Computed values

Compound & Case & Theory & Remark & Result \\
\hline
α-cristobalite SiO2(101) with 4.9 single silanols per nm² & C atom (in C8H13HfO; bonded to 3 H and O) of the adsorbed product of the step O-H* + Hf(MeCp)2Me(OMe) → O-Hf(MeCp)Me(OMe)* + MeCpH, coverage 0.61 per nm² & PBEsol ΔSCF on r2SCAN+rVV10 geometries & not checked against measurements; the product may have lower forms & core-level C 1s binding-energy shift (relative to C bonded to 3 H and O in gaseous Hf(MeCp)2Me(OMe)) 0.13 eV \\
a-InGaZnO$_{4}$ with OH coverage of 6.9 nm⁻² & C atom (in C2H5Zn; bonded to 3 H and C) of the adsorbed product of the step O-H* + ZnEt2 → O-ZnEt* + C2H6, adsorbed at a surface density of 0.86 × 10¹⁴ per cm² & r2SCAN+rVV10 & one small patch, and a learned potential made the glass; the surface is metastable, as it has a lower form; the product may have lower forms & bond length C-H 1.09 Å; bond length C-C 1.53 Å; height above the adsorbate-free surface's top heavy atom 2.7 Å \\